Calculated properties

Crystal  System  Method  Remark  Initial-state energy relative to an isolated neutral dangling bond, gas-phase H₂ and a hole at the valence-band maximum of In₀.₅Ga₀.₅As [eV]
Ga dangling bond back-bonded to three As atoms near the Al₂O₃/In₀.₅Ga₀.₅As(110) interface  1.2 Å into the In0.5Ga0.5As from interface 1, the upper (110) face of In0.5Ga0.5As against Al2O3, total charge +1, reaction: Ga-H + H in a bond of the channel → bare Ga + H2  HISS  one path at one site in one model; the bonds that change differ from those named; the reactants have a lower arrangement; not checked against measurements  -0.55